First-principles data

* surface reaction NH2NH_ads → NHNH_ads + H_ads on single-crystal Rh(211): r2SCAN+rVV10//rev-vdW-DF2 (remark: the same calculation in rev-vdW-DF2 missed its lab check; the slab's lower magnetic state isn't used) activation barrier from the adsorbed reactant 0.97 eV
* WN (Pm-3m), Ti on W's site, rich limits set by the pure elements or spontaneous vacancies, ignoring other compounds: PBEsol on r2SCAN geometries (remark: not checked against measurements) solution energy (W-rich, Ti from bulk Ti) -1.34 eV, solution energy (N-rich, Ti from bulk Ti) -2.43 eV
* monocation [Sc(C2H6O7P2)(H2O)5]⁺ in water solution, capped trigonal prismatic, singlet, ligand bound by 2 phosphoryl O, protonated at alcohol O and phosphoryl O ×2; ligand, in any protonation state: 1-hydroxyethane-1,1-diphosphonate: ωB97M-V/SMD//B3LYP-D4 with 12 explicit outer waters total intrinsic atomic orbital charge on the outer waters 0.32 e
* P63mc ZnO containing 2.6×10²¹ cm⁻³ of Al_Zn substitutional defects (6.25% of Zn sites), regularly spaced neutral dopants, constrained to the pristine r2SCAN cell, no SO coupling: HSE06 on r2SCAN geometries (remark: this method missed its lab check) theoretical change in the band gap on doping (between the host-like band edges) -0.300 eV
* clean AlN(10-10) surface, C atom (in CH3; bonded to 3 H, and to Al of the surface) of reacted AlMe3 (split into C2H6Al (on Al and N) and CH3 (on Al)), adsorbed at an areal density of 1.08/nm²: HSE06 ΔSCF on r2SCAN+rVV10 geometries (remark: its lab check passed, but had no case like this; other products may be lower) core-level C 1s binding energy (from the vacuum level of the adsorbate-free surface, calibrated to one measured line) 287.76 eV
* GaAl7N8 (Cm), Mo on Ga's site, an ordered alloy, with the pure elements as reservoirs: r2SCAN with HSE06 band edges (remark: not checked against measurements) formation energy with Fermi level in mid gap 2.58 eV, most stable charge with Fermi level in mid gap 1 e
* bare W(110) slab, reaction [C7H7N]H* + Hf(NMe2)4 → [C7H7N]Hf(NMe2)3* + HNMe2 (Hf(NMe2)4 = tetrakis(dimethylamido)hafnium) at a full inhibitor layer of p-toluidine (bound by toluidine → C7H8N* + ½ H2; 2.0 per nm²), 1.48 nm² surface unit cell, gas-phase pressure of 10 Pa: transition-state theory on r2SCAN+rVV10 (remark: not checked against measurements; with estimated vibrations) log10 of the net rate per site in s⁻¹, ignoring competing reactions (150 °C) -1.7, log10 of the net rate per site in s⁻¹, ignoring competing reactions (250 °C) -2.7, log10 of the net rate per site in s⁻¹, ignoring competing reactions (350 °C) -3.3
* solid Cu(C13H17N2)2 (C13H17N2 has SMILES CCN=C(C)C=C([N-]C)c1ccccc1), molecular crystal, space group P-1, 2 formula units per primitive cell: r2SCAN-D4//rev-vdW-DF2 (remark: the same calculation in rev-vdW-DF2 missed its lab check on differences between like compounds) static sublimation energy (no vibrations) 152.9 kJ/mol, sublimation enthalpy at 298 K (estimated as the static energy minus 2RT) 147.9 kJ/mol, D4 dispersion part of the static sublimation energy 107.8 kJ/mol